Task: estimate the r²SCAN+rVV10 result for SnGe₂O₅ in #14.
Answer: magnetic moment 0.00 μB/atom

Task: estimate the r²SCAN+rVV10 result for GeB₂Se₅ in #115.
Answer: magnetic moment 0.00 μB/atom

Task: estimate the DFT (r2SCAN) result for YMo₅ in #123.
Answer: magnetic moment 0.00 μB/atom

Q: What does DFT (r2SCAN) give for Sr₂LaAlO₅ in #14?
A: The magnetic moment is 0.00 μB/atom.

Q: What does r²SCAN+rVV10 give for Sc₂Te in #194?
A: The magnetic moment is 0.00 μB/atom.

Task: estimate the DFT (r2SCAN) result for LaBiFe₂O₆ in #31.
Answer: magnetic moment 0.00 μB/atom

Q: What does DFT (r2SCAN) give for La3Si3Sb in Cmcm (remark: the magnetic order is undecided)?
A: The magnetic moment is 0.05 μB/atom.

Q: What does DFT (r2SCAN) give for ZrCr₂ in #141?
A: The magnetic moment is 0.00 μB/atom.

Q: What does DFT (r2SCAN) give for Ba₂CuTe₃ in #14?
A: The magnetic moment is 0.00 μB/atom.

Q: What does r²SCAN+U+rVV10 give for CdMn2UO6 in R3?
A: The magnetic moment is 0.00 μB/atom.

Q: What does hybrid DFT (HSE06) give for Na₂Mn₃SiO₆ in #157?
A: The magnetic moment is 0.00 μB/atom.

Task: estimate the r²SCAN+rVV10 result for TbTiTaN₄ in #62 (remark: 4f moments left out).
Answer: magnetic moment 0.00 μB/atom

Task: estimate the DFT (r2SCAN) result for SrSnNbN₃ in #129.
Answer: magnetic moment 0.00 μB/atom

Task: estimate the DFT (r2SCAN) result for Sr2BeSi2O7 in P-421m.
Answer: magnetic moment 0.00 μB/atom

Task: estimate the DFT (r2SCAN) result for Hf3Mn3C in Fd-3m (remark: the magnetic order is undecided).
Answer: magnetic moment 0.33 μB/atom

Task: estimate the r²SCAN+rVV10 result for Ag₂ScSbO₅ in #2.
Answer: magnetic moment 0.00 μB/atom

Q: What does DFT (r2SCAN) give for Sr₃LaScAs₄ in #11?
A: The magnetic moment is 0.00 μB/atom.

Task: estimate the DFT (PBEsol) result for Sr₂CoRh in #160.
Answer: magnetic moment 0.00 μB/atom

Task: estimate the r²SCAN+rVV10 result for Na₃PbSe in #166.
Answer: magnetic moment 0.00 μB/atom

Q: What does DFT (r2SCAN) give for FeSn₂Ge in #136?
A: The magnetic moment is 0.64 μB/atom.

Q: What does DFT (r2SCAN) give for La3Pt2Au4 in P-62m?
A: The magnetic moment is 0.00 μB/atom.

Task: estimate the r²SCAN+rVV10 result for Cu2MoTe5 in P1.
Answer: magnetic moment 0.00 μB/atom

Q: What does r²SCAN+U give for Ni₂WO₅ in #2 (remark: the magnetic order is undecided)?
A: The magnetic moment is 0.25 μB/atom.

Task: estimate the OFR2 result for VMn₃ in #71.
Answer: magnetic moment 0.45 μB/atom